| Formula | Space group | Case | Functional | Volume [Å³ per atom] |
|---|---|---|---|---|
| CaYAsS | #160 | - | DFT-r2SCAN | 24.3 |
| Ti4PtZn | #65 | - | DFT-PBEsol | 15.6 |
| InGa2AlSb4 | #82 | +2% axial strain in the [110] direction | PET-MAD-S 1.6 (machine-learned potential) | 30.8 |
| LaGdY2Bi2 | #12 | - | SevenNet-0 (machine-learned potential) | 30.8 |
| BaMg3O4 | Pm-3m | - | r2SCAN+D4 | 13.4 |
| Ti3WCo2 | #123 | - | SevenNet-0 (machine-learned potential) | 14.2 |
| BaMgC4 | #65 | - | DFT-PBEsol | 19.1 |
| SrCaHf2N4 | #99 | - | DFT-HSE06 | 16.2 |
| Mg2Hg4SeS5 | #8 | - | PET-OMAD-S (machine-learned potential) | 24.8 |
| BaSrHf3S8 | #8 | - | MACE-MPA-0 (machine-learned potential) | 26.6 |
| RbNbSe3 | #36 | biaxial ε_∥ = +1%, (001) plane | DFT-PBEsol | 27.9 |
| GaBNP | #156 | biaxial ε_∥ = -3.6%, (0001) plane | BLYP | 11.7 |